At the rev-vdW-DF2 level, the CH3CH2CH3 adsorbate on Ru(10-15) shows a C–C bond length in the adsorbate of 1.53 Å.